When SiO2/Si0.75Ge0.25 (001) is calculated with r2SCAN with HSE06 band edges (remark: the glass was annealed by switching bonds; this method missed its lab check), the photoemission threshold is 3.40 eV. We ran r2SCAN with HSE06 band edges on epitaxial SrTiO3/Ge (100), with 0 added O atoms (remark: this method failed its lab check) and found that its photoemission threshold is 1.16 eV.